According to r2SCAN+rVV10, a single Al adatom at a B-type step on Al(111) with Ta in every other edge site (remark: the added element's arrangement is assumed) has an energy at the lower step edge relative to the terrace of -1.266 eV. According to PBEsol, a lone Sb adatom on stepped Pt(111) at the B step (triangular microfacet) has an energy at the lower step edge relative to the terrace of -0.526 eV. At the PBEsol level, a single tin adatom at a close-packed step of Au(100) shows an energy at the lower step edge relative to the terrace of -0.044 eV. At the r2SCAN+rVV10 level, a lone Cr adatom on stepped Pd(111) at the B step (triangular microfacet) (remark: the adatom is metastable, as it's lower once it enters or rearranges the surface; the slab's magnetism may be an artefact) shows an energy at the lower step edge relative to the terrace of -0.865 eV. According to PBEsol, a lone Mn adatom on stepped Hf(0001) at the B step (triangular microfacet) (remark: functionals disagree on its spin) has an energy at the lower step edge relative to the terrace of -0.706 eV. At the r2SCAN+rVV10 level, a lone Ta adatom on stepped Co(0001) at the B step (triangular microfacet) shows an energy at the lower step edge relative to the terrace of -0.793 eV.